Computed values

4H-SiC(000-1), with one H on each top C atom, after replacing 12.2 H per nm² by F, 0.98 nm² cell by r2SCAN+rVV10 (remark: a rebuilt layer, which a real surface needn't reach; from a provisional projection; on the hexagonally stacked one of this polytype's two terraces) → mean ICOHP of the intact back bonds to C before the modification (surface Si bonded to 1 F of the added atoms) -7.27 eV, mean ICOHP of the intact back bonds to C after the modification (surface Si bonded to 1 F of the added atoms) -7.25 eV